NaMgBO3 (C2/c) was studied in DFT (r2SCAN), where its formation energy from the elements equals -2.62 eV/atom.